the RP-type layered perovskite Ba4Sn3O10 (stress-free, space group I4/mmm, the ideal Ruddlesden-Popper cell's axes a ≤ b) was studied in LDA (remark: the same calculation in r2SCAN+rVV10 missed its lab check), where its fractional soft-mode contribution to ε_ion along a equals 0.42 and its b-axis soft-mode contribution normalized to the b-axis ionic dielectric constant equals 0.42.
Sr-substituted SrTiO3 perovskite (1 Sr replacing Ti, 1 O vacancy, 8-f.u. cell) (lowest arrangement found, stress-free, space group P1, pseudocubic axes a ≤ b ≤ c) was studied in LDA (remark: the same calculation in r2SCAN+rVV10 missed its lab check; the cell is polar, so this may be a frozen ferroelectric's response; omits the quantum motion that keeps real SrTiO3 non-polar), where its fractional soft-mode contribution to ε_ion along a equals 0.12.